DFT results

crystal	case	method	remark	average length of the stretching bonds [angstrom]
amorphous SiO2 surface with 4.1 OH groups per nm²	band of the Si-O stretch of O bonded to Hf and Si (mixed with the Si-O stretch of OH bonded to Si; motion of the slab's own bonds; the higher in wavenumber of 2 such; one mode per cell) at the reacting site after the step O-H* + O-Hf(C5H5)(NMe2)2* → (O)2Hf(C5H5)(NMe2)* + HNMe2 (earlier: HfCp(NMe2)3 binds at O-H and loses NMe2 as HNMe2), slab model with a cell area of 1.5 nm²	DFT (PBEsol)	one small patch, and a learned potential made the glass; the product may have lower forms	1.629
Si(111) with 100% of its topmost atoms present as Si–H (one H each)	band of the antisymmetric C-H stretch of CH3 bonded to C (6 modes per cell) at the reacting site after the step Si-H* + Hf(NEtMe)4 → Si-Hf(NEtMe)3* + HNEtMe, slab model with a cell area of 1.2 nm²	rev-vdW-DF2	the product may have lower forms	1.102